Crystal  Symmetry  System  Method  Result  expt.
KCoO2  Cmme, orthorhombic  +1% biaxial strain in the (001) plane  LDA  maximum local spin moment 2.211 Bohr magnetons; energy difference ΔE with respect to the unstrained lattice 1.767 meV/atom; ⟨σ_∥⟩ (tension positive) 2.124 GPa  -
LiNbO3-type nickel titanium oxide  -  -  PBE+U  maximum local spin moment 1.699 Bohr magnetons  NiTiO3 (ilmenite, R-3): ordered moment 2.25 μB (for Ni)
V2Se3Te  -  two-dimensional (2D) nanosheet  r2SCAN  maximum local spin moment 1.206 Bohr magnetons  -
NiSO3  Pnma, orthorhombic  -  r2SCAN  maximum local spin moment 1.690 Bohr magnetons  -